A pair made of Mn on the Ga site and P on the N site in gallium nitride (charge +1, spin 3/2, about Cs symmetry, nucleus: Ga with 4 N at 1.92 to 1.99 Å, 2.92 Å from the atom with the most spin) was studied in r2SCAN on HSE06 geometries, where its quadrupole coupling eQVzz/h of ⁶⁹Ga equals 17.4 MHz and its net spin on the atom (in its Voronoi cell) equals 0.005 electrons.